Calculated properties

formula; case; method; remark; uncorrected reaction energy for oxygen loss from the stoichiometric interface, referred to O₂ at 0 K [eV per O removed]
a shorted capacitor of polar (Pca21) Hf0.5Zr0.5O2 (001) between W(110) electrodes; 8 cation planes thick, ordered alloy, bcc W strained to fit the film, abrupt single-domain model, polarization counted from cubic fluorite, with 1/6 O removed for each outermost cation at its top interface, polarized toward the top interface; LDA on r2SCAN+rVV10 geometries; "not checked against measurements; includes any change in the interface's reconstruction"; 5.03